Simulation summary

bare (001) face of TiSi2 in the C54 structure versus a-SiO2 with an areal OH density of 4.1 nm⁻², initial uptake of RuO4 with no inhibitor, precursor supplied at 10 Pa by transition-state theory on r2SCAN+rVV10 (no better than guessing on published processes) (remark: this method missed its lab check on sticking probabilities; first steps on ideal surfaces, not a film's selectivity; one patch of a glass that a learned potential made; the limits are for a further step that takes 1 s or no time; the slab has a lower form; this approach missed its lab check on selectivity; uptake on TiSi2(001) may be too high) -> lower limit of log10 of the uptake rate on TiSi2(001) over that on SiO2 at 150 °C 11.3, lower limit of log10 of the uptake rate on TiSi2(001) over that on SiO2 at 250 °C 10.0, lower limit of log10 of the uptake rate on TiSi2(001) over that on SiO2 at 350 °C 9.1, upper limit of log10 of the uptake rate on TiSi2(001) over that on SiO2 at 150 °C 23.4, upper limit of log10 of the uptake rate on TiSi2(001) over that on SiO2 at 250 °C 22.0, upper limit of log10 of the uptake rate on TiSi2(001) over that on SiO2 at 350 °C 21.1